According to B2GP-PLYP-D3(BJ)//ωB97X-D3(BJ), the gas-phase dissociative electron attachment e⁻ + AlH2Ph → AlHPh + H⁻ (remark: not checked against measurements) has a 0 K thermochemical limit for the reaction of 3.04 eV.
At the r2SCAN-D4//ωB97X-D3(BJ) level, the gas-phase dissociative ionization e⁻ + CH2=CMeCOOMe → CH3C(CH2)CO + OCH3⁺ (rearranged) + 2 e⁻ (parent molecule: methyl methacrylate) shows a 0 K thermochemical limit for the reaction of 11.39 eV.
At the PBE0-D3(BJ)//ωB97X-D3(BJ) level, the gas-phase dissociative electron attachment e⁻ + SiMe(OSiH3) → Si(OSiH3) + CH3⁻ (remark: not checked against measurements) shows a 0 K thermochemical limit for the reaction of 3.14 eV.
At the r2SCAN-D4//ωB97X-D3(BJ) level, gas-phase negative ion formation via e⁻ + MoFCl3 → MoFCl2 + Cl⁻ (remark: not checked against measurements) shows a 0 K thermochemical limit for the reaction of 0.05 eV.